DFT results

RPBE//r2SCAN+rVV10 gives the etch step (*Ge)2(*GeH)GeH + NF2(g) → (*Ge)2(*GeH)Ge• + NHF2(g) (NF2• taking H) on Ge(100)-2×1 with the dangling bond of every dimer atom saturated by one H (1.28 nm² surface cell) (remark: r2SCAN+rVV10 missed its lab check on barriers; semilocal DFT tends to lower or remove radicals' barriers) an activation barrier relative to the adsorbed reactants of 0.16 eV, a TS energy relative to isolated reactants of 0.30 eV, an energy barrier for the back reaction from the adsorbed product complex of 0.42 eV and a max(E<sub>later</sub> − E<sub>earlier</sub>) over all pairs of states on the reaction pathway, desorption included of 0.30 eV.